Task: estimate the r²SCAN result for WSi (P4/nmm).
Answer: highest phonon energy ħω_max 51 meV

Q: What does PBEsol+SOC give for hexagonal Sc₃Sb₂Te (P6₃/mmc, No. 194)?
A: The highest phonon energy ħω_max is 30 meV.

Task: estimate the PBEsol+SOC result for tetragonal TaW₃ (P4/mmm, No. 123).
Answer: highest phonon energy ħω_max 27 meV

Q: What does r²SCAN give for CaGe3 (I4/mmm)?
A: The highest phonon energy ħω_max is 28 meV.

Q: What does r²SCAN give for α-WB (I4₁/amd, No. 141)?
A: The highest phonon energy ħω_max is 86 meV.

Task: estimate the r²SCAN result for hexagonal V₂GeC (P6₃/mmc, No. 194).
Answer: highest phonon energy ħω_max 83 meV

Q: What does r²SCAN give for trigonal SrLaPt₂As₂ (P3̄m1, No. 164)?
A: The highest phonon energy ħω_max is 28 meV.

Q: What does PBEsol+SOC give for ScTeS (Cmcm)?
A: The highest phonon energy ħω_max is 38 meV.

Task: estimate the r²SCAN result for trigonal Sc₂PtAuGe₂ (P3m1, No. 156).
Answer: highest phonon energy ħω_max 33 meV

Task: estimate the r²SCAN result for rocksalt ScP (Fm3̄m, No. 225).
Answer: highest phonon energy ħω_max 45 meV

Q: What does r²SCAN give for orthorhombic SrPtIn₂ (Cmcm, No. 63)?
A: The highest phonon energy ħω_max is 20 meV.

Task: estimate the r²SCAN result for ErGa6 (P4/nbm).
Answer: highest phonon energy ħω_max 33 meV

Task: estimate the r²SCAN result for hexagonal BaZnSi (P6₃/mmc, No. 194).
Answer: highest phonon energy ħω_max 36 meV

Q: What does r²SCAN give for tetragonal SrAuAl₆ (P4/mmm, No. 123)?
A: The highest phonon energy ħω_max is 48 meV.

Q: What does r²SCAN give for Sc3Se2S2 (C2/m)?
A: The highest phonon energy ħω_max is 40 meV.

Q: What does r²SCAN give for MgCu2-type BaPd₂?
A: The highest phonon energy ħω_max is 23 meV.